Simulation summary

| Formula | Space group | Method | Hole effective mass (harmonic mean over directions) [mₑ] | Maximum phonon frequency at Γ (simulation cell) [1/cm] |
|---|---|---|---|---|
| Fr2RbBiH3F3 | Fmm2 | r²SCAN | 1.071 | 1380 |